Computed values

| compound | symmetry | system | theory | remark | substitutional energy [eV] |
|---|---|---|---|---|---|
| ordered Cd0.2Hg0.4Zn0.4S | R3m | bismuth substituting for cadmium, 1 out of 4 | MS-PBEl | doubtful: it includes the strain energy of another functional's geometry | 2.32 |
| CN4Nb2Zr3 | Cm | hafnium substituting for niobium (next to 3 C and 3 N), 1 out of 6 | r²SCAN | - | -1.22 |
| kyanite (Al2SiO5) | P-1 | Pt substituting for Al (site 4 of 4), 1 in 8 | optB86b-vdW | doubtful: it includes the strain energy of another functional's geometry | 8.79 |
| ordered W0.5Mo0.5STe | P2_1/m | iodine substituting for sulfur (next to 3 W), 1 out of 8 | r2SCAN+rVV10 | - | 0.85 |
| bismuth oxytelluride (Bi2O2Te) | I4/mmm | beryllium substituting for bismuth, 1 out of 10 | GGA-PBEsol | - | -0.84 |
| AlCr8Zr3 | P3m1 | tungsten substituting for zirconium (next to 12 Cr and 4 Zr), 1 out of 9 | r2SCAN-L | - | 0.13 |
| Ba4O9Ta2 | P6_3/m | scandium substituting for tantalum, 1 out of 4 | r²SCAN | - | 4.96 |
| PbSe2 | Pa-3 | Bi substituting for Se, 1 in 16 | HSE | doubtful: it includes the strain energy of another functional's geometry | 1.12 |
| hexagonal GST-147 | - | rhodium substituting for antimony (site 1 of 2), 1 out of 12 | SevenNet-l3i5 (machine-learned potential) | doubtful: it includes the strain energy of another functional's geometry | -0.31 |
| tantalum (Ta) | P6_3/mmc | titanium on a lattice site (16-fold site), 1 out of 36 | r²SCAN | - | 0.67 |
| α-Sn | Fd-3m | Cu substituting for Sn, 1 in 32 | r2SCAN+rVV10 | doubtful | 1.47 |
| NiTi2 | Fd-3m | platinum substituting for nickel, 1 out of 8 | GGA-PBEsol | - | -1.17 |